First-principles data

PBE+U gives rhombohedral Sr3LaCoO6 [R-3c, No. 167] a magnetic moment per atom of 0.00 μ_B/atom. GGA-PBE predicts that rhombohedral MnSnSe3 [R3, No. 146] (ferromagnetic configuration) has a magnetic moment per atom of 0.70 μ_B/atom. GGA-PBE gives B2 FeCo [Pm-3m, No. 221] a magnetic moment per atom of 2.26 μ_B/atom. As measured, it has a saturation moment per atom of 2.4 μB (nearly complete atomic order). GGA-PBE gives tetragonal NdFeSi [P4/nmm, No. 129] (-4.5% biaxial (001) strain at constant perpendicular cell length) (remark: doubtful) a magnetic moment per atom of 0.96 μ_B/atom. Measurements on unstrained NdFeSi (PbFCl type, P4/nmm) find a saturation moment per atom of 0.467 μB. r²SCAN gives FeNi4W3O16 [C2] a magnetic moment per atom of 0.50 μ_B/atom. GGA-PBE predicts that tetragonal Fe4Co3Ni [P4/mmm, No. 123] has a magnetic moment per atom of 2.10 μ_B/atom. GGA-PBE predicts that hexagonal ScRh3Co3P4 [P-6m2, No. 187] has a magnetic moment per atom of 0.00 μ_B/atom. GGA-PBEsol predicts that Ni4AgCoSn2 [R3m] has a magnetic moment per atom of 0.11 μ_B/atom. GGA-PBEsol gives cubic NdVO3 [Pm-3m, No. 221] (under 4.5 GPa) a magnetic moment per atom of 0.71 μ_B/atom. GGA-PBEsol gives L12 PtNi3 [Pm-3m, No. 221] a magnetic moment per atom of 0.59 μ_B/atom. As measured, it has a saturation moment per atom of 0.38 μB (Cu3Au type (L1_2), ordered, annealed, ordered; extrapolated to 0 K). GGA-PBE gives monoclinic ScAu2FeO4 [C2/m, No. 12] (-1% (001) biaxial strain) a magnetic moment per atom of 0.00 μ_B/atom. GGA-PBE predicts that a nanosheet of manganese phosphorus trisulfide (in-plane ε_xx = ε_yy = -1.5%) has a magnetic moment per atom of 1.00 μ_B/atom. r²SCAN predicts that hexagonal YMO [P63cm, No. 185] has a magnetic moment per atom of 0.80 μ_B/atom. When YMnO3 (hexagonal, P63cm) is measured, the saturation moment per atom is 0.04 μB (in a saturating field, average per Mn over oxygen-deficient strained film on Al2O3 with coexisting ferromagnetic and antiferromagnetic regions, SQUID magnetometry). LDA predicts that hexagonal Mn3Fe3SnGe [P-6m2, No. 187] (under 2.5 GPa) has a magnetic moment per atom of 1.27 μ_B/atom. r²SCAN predicts that cubic tricobalt tetroxide [Fd-3m, No. 227] (remark: doubtful: the run may have ended in a false, metastable or unconverged electronic or spin state) has a magnetic moment per atom of 0.42 μ_B/atom. GGA-PBEsol predicts that a nanosheet of MnCdCl4 (lattice fixed to that of MgCdCl4) has a magnetic moment per atom of 0.83 μ_B/atom.